Within GGA-PBEsol, the (100) surface of TiTaCo2Si2 (Pmn21) (5.5 Å film) is found to have an electron work function of 4.61 eV. Within GGA-PBEsol, the (0 0 1) HfSi₂Zr surface (P2₁/c) (12.2 Å film) is found to have an electron work function of 3.25 eV.